First-principles data

When monoclinic Sc$_4$GeSe$_3$ in #12 is calculated with r2SCAN meta-GGA, the width of the hyperbolic range of photon energy is 0.00 eV, the chroma C* is 6, the lightness L* is 66, the redness a* is -5, the yellowness b* is 3 and the least plasma energy over polarisations is 3.89 eV. We ran r2SCAN meta-GGA on rhombohedral TiW$_4$ in #166 and found that its width of the hyperbolic range of photon energy is 0.00 eV, its chroma C* is 2, its lightness L* is 79.8, its redness a* is 1, its yellowness b* is 2 and its least plasma energy over polarisations is 4.59 eV. We ran r2SCAN meta-GGA on orthorhombic Cu$_5$Sn$_2$ in #63 and found that its width of the hyperbolic range of photon energy is 0.00 eV, its chroma C* is 6, its lightness L* is 85.5, its redness a* is 5, its yellowness b* is 3 and its least plasma energy over polarisations is 6.83 eV. We ran r2SCAN meta-GGA on 2H-AgNiO$_2$ in #194 and found that its width of the hyperbolic range of photon energy is 0.23 eV, its chroma C* is 7, its lightness L* is 62, its redness a* is 0.00, its yellowness b* is -7 and its least plasma energy over polarisations is 2.05 eV. We ran r2SCAN meta-GGA on θ-CuAl$_2$ and found that its width of the hyperbolic range of photon energy is 0.00 eV, its chroma C* is 4, its lightness L* is 88.1, its redness a* is -2, its yellowness b* is -3 and its least plasma energy over polarisations is 8.52 eV. We ran r2SCAN meta-GGA on hexagonal Hf$_9$Re$_4$As in #194 and found that its width of the hyperbolic range of photon energy is 0.00 eV, its chroma C* is 3, its lightness L* is 76.8, its redness a* is -3, its yellowness b* is -1 and its least plasma energy over polarisations is 1.75 eV. When Hf2NbIn in Cmcm is calculated with r2SCAN+rVV10, the width of the hyperbolic range of photon energy is 0.00 eV, the chroma C* is 2, the lightness L* is 75, the redness a* is 2, the yellowness b* is -1 and the least plasma energy over polarisations is 2.86 eV. When Nd2InGa2 in P4/mbm is calculated with r2SCAN+rVV10, the width of the hyperbolic range of photon energy is 0.00 eV, the chroma C* is 3, the lightness L* is 78, the redness a* is -3, the yellowness b* is 0.0 and the least plasma energy over polarisations is 2.74 eV.